DFT results

crystal & case & theory & remark & ΔE$_{sub}$ for Zr replacing N, bulk Zr and gas-phase NH$_3$ − 3/2 H$_2$ references [eV] & E$_{segr}$ from a like site at 4.3 Å depth to this site (negative if exothermic) [eV] \\
\hline
Zr in place of one N atom 2.1 Å below the TiN(100) surface & Zr relaxes off the site & r2SCAN+rVV10 on rescaled rev-vdW-DF2 geometries & the same calculation in rev-vdW-DF2 missed its lab check on pure metals; metastable, as a structure with a displaced host atom lies over 1 eV lower & 12.07 & 0.37 \\